[perturbation theory (r2SCAN)] Ga2MoO6 (P4_2/mnm): electronic permittivity, as AMSET was given it = 6.0
[perturbation theory (r2SCAN)] LuCu2InTe4 (I-4), temperature: 600, bands: hse06, carriers: holes, doping: 19: electronic permittivity, as AMSET was given it = 9.3